Simulation summary

According to HSE06, TlCr3O8 (space group P-3) has a maximum magnitude of the atomic-sphere moment μ(Cr) of 2.37 μB.
According to r²SCAN, Ca2IrBiN (space group P4/mmm) has a σ_abs/V for a small spherical nanoparticle in water at λ = 400–700 nm of 22 μm²/μm³ and a σ_abs/V for a small spherical nanoparticle in water at λ = 700–1350 nm of 9.7 μm²/μm³.
At the r²SCAN level, Zr2CoCuSn2 (space group P3m1) shows an incompressibility of 115 GPa.
At the r2SCAN+U shifted to the HSE06 gap level, Fe2WO6 (space group Pbcn) shows a n_a(589 nm) of 2.63, a b-axis refractive index at 589 nm of 2.51 and a n (E ∥ c, λ = 589 nm) of 2.58.
According to r2SCAN+U, NiSiF6 (space group R-3) has a net magnetization of 0.27 T.
At the r²SCAN level, DyIr2Si2 (space group I4/mmm) shows an Im ε_inter at ħω = 3 eV of 12 and an Im ε_inter at ħω = 5 eV of 8.9.
At the r²SCAN level, Zr2PdSi2 (space group C2/m) shows a main component V_zz of the EFG tensor at Pd of -3.32 ×10²¹ V/m², a η_Q(Pd) of 0.66, an unsigned quadrupole coupling constant (QCC) of Pd of 53.0 MHz and a highest-frequency Pd NQR line of 14.8 MHz.
At the r²SCAN level, SrPd3In3 (space group P63/m) shows a CIE L* of 85, a redness (a*) of 0.00, a colour coordinate b* of 11 and a CIELAB chroma C* of 11.
At the r²SCAN level, Ca2AlSn (space group P21/m) shows a single-crystal elastic constant C11 of 79.0 GPa, a single-crystal elastic constant C12 of 21.0 GPa, a single-crystal elastic constant C13 of 25.3 GPa, a single-crystal elastic constant C22 of 93.0 GPa, a single-crystal elastic constant C23 of 20.5 GPa and a single-crystal elastic constant C33 of 64.0 GPa.
According to r²SCAN, Bi2Ge2O7 (space group C2/m) has an effective mass of holes at 19° to the bc-plane normal of 0.89 m_e, a hole effective mass along the b axis of 1.1 m_e and a m_h* (19° from c) of 5.3 m_e.
According to r²SCAN, BaSrPd2Ga2 (space group P-3m1) has a plasma energy of 4.44 eV, a v_F,rms of 5.61 ×10⁵ m/s, a λ × ρ_0 of 15.9 ×10⁻¹⁶ Ω m², an ω_p,min of 2.78 eV, a largest principal plasma frequency of 5.07 eV and a resistivity–mean free path product along the best axis of 12.9 ×10⁻¹⁶ Ω m².
At the r²SCAN level, Y4In5Ga2 (space group P2/m) shows a PDOS(E_F) of yttrium 4d orbitals per eV per atom of Y of 0.79, a PDOS(E_F) of indium 5s orbitals per eV per atom of In of 0.043, a PDOS(E_F) of indium 5p orbitals per eV per atom of In of 0.30, a PDOS(E_F) of gallium 4s orbitals per eV per atom of Ga of 0.023 and a PDOS(E_F) of gallium 4p orbitals per eV per atom of Ga of 0.25.